crystal; symmetry; case; theory; remark; formation energy [eV]
CdBiO₂Cl; -; neutral point defect V_Cd in a sheet, 20-atom simulation cell, with respect to the elemental phases; PBEsol; -; 4.00
CSi₅; No. 156; neutral point defect V_Si (site 1 of 5), supercell size: 24 atoms, chemical potential limit: Si-rich; SCAN; doubtful: it includes the strain energy of another functional's geometry; 2.79
HfMoN₂; No. 187; neutral point defect V_Mo, 32-atom simulation cell, with respect to the elemental phases; SCAN; doubtful: it includes the strain energy of another functional's geometry; -0.36
WMoSSe₃; No. 31; neutral point defect Mo_S, 24-atom simulation cell, with respect to the elemental phases; rVV10; -; 5.34